DFT results

gas-phase dissociative ionization e⁻ + Ta(NtBu)(NMe2)2 → Ta(NtBu)(NMe2) + NMe2⁺ + 2 e⁻; PBE0-D3(BJ)//ωB97X-D3(BJ) (remark: not checked against measurements; a ground state's spin is unsure; the ion is taken intact, though it has a lower isomer); reaction threshold energy from thermochemistry at 0 K 12.62 eV
electron-induced loss of a singly charged chlorine cation from gas-phase MoO2Cl(OH) leaving neutral MoO2(OH) and 2 free electrons; CCSD(T)//ωB97X-D3(BJ) (remark: not checked against measurements; some of this molecule's thresholds have a large triples correction); reaction threshold energy from thermochemistry at 0 K 17.15 eV